Calculated properties

compound; symmetry; measured; theory; remark; electron effective mass [m_0]
GeTiO3; Amm2, No. 38; -; DFT (LDA); doubtful; 1.31
TiO2-II; Pbcn; TiO2 (anatase, I41/amd): electron mass = 1 m_e (approximate); GFN1-xTB (tight binding); doubtful; 4.26